Computed values

AuCu on BP(110)
functional: r²SCAN
interface energy: 1.80 J/m²

Zr5Ge3 on ZnO(0001)
functional: r²SCAN
interface energy: -2.56 J/m²

PtSb on α-Ga2O3(0001)
functional: r²SCAN
interface energy: 1.53 J/m²

Er3Si5 on InGaP2(001)
functional: r²SCAN
interface energy: -0.16 J/m²

VP on Ge(001)
functional: r²SCAN
interface energy: 1.54 J/m²

NbSi2 on BP(001)
functional: r²SCAN
interface energy: 1.92 J/m²

ErAs on BAs(110)
functional: r²SCAN
interface energy: 1.73 J/m²

WSi2 on Si(110), with segregated Mo
functional: r²SCAN
interface energy: 1.20 J/m²

TiPdGe on H-terminated diamond(111)
functional: r²SCAN
interface energy: 0.63 J/m²

YSi on BP(110)
functional: r²SCAN
interface energy: 0.53 J/m²

HfN on CdTe(110)
functional: r²SCAN
interface energy: 1.04 J/m²

ScB12 on AlGaSb2(001)
functional: r²SCAN
interface energy: 1.16 J/m²

BeAu on 3C-SiC(001)
functional: r²SCAN
interface energy: 1.38 J/m²

V3Si on AlAs(001)
functional: r²SCAN
interface energy: 0.92 J/m²

Sc3Si5 on GaAs(001)
functional: r²SCAN
interface energy: 0.33 J/m²

MgAg on 4H-SiC(000-1)
functional: r²SCAN
interface energy: 1.93 J/m²

Sc3Si5 on Si(111), with segregated Ge
functional: r²SCAN
interface energy: 0.58 J/m²

ZrIr2 on Ge(111)
functional: r²SCAN
interface energy: 0.75 J/m²

ScGa3 on Si(110)
functional: r²SCAN
interface energy: 0.57 J/m²

HfAl3 on Si(001)
functional: r²SCAN
interface energy: 0.76 J/m²

Pd3Pb on AlGaN2(0001)
functional: r²SCAN
interface energy: 1.34 J/m²

HfSn on diamond(111)
functional: r²SCAN
interface energy: 2.73 J/m²

ZrGe on Si(001)
functional: r²SCAN
interface energy: 0.80 J/m²

AuZn on ZnO(000-1)
functional: r²SCAN
interface energy: 0.94 J/m²

Ag3Sb on ZnO(000-1)
functional: r²SCAN
interface energy: 1.05 J/m²

TaSi2 on Si(111), with segregated C
functional: r²SCAN
interface energy: 1.95 J/m²

Mo on GaSb(110)
functional: r²SCAN
interface energy: 0.94 J/m²

NbAl3 on c-BN(001)
functional: r²SCAN
interface energy: 3.36 J/m²

Ni5Ga3 on GaN(000-1)
functional: r²SCAN
interface energy: 1.62 J/m²

C49-TiSi2 on Si(111), with segregated Ir
functional: r²SCAN
interface energy: 0.84 J/m²

LaPt2 on 6H-SiC(000-1)
functional: r²SCAN
interface energy: 0.95 J/m²

OsO2 on SiGe(001)
functional: r²SCAN
interface energy: -2.37 J/m²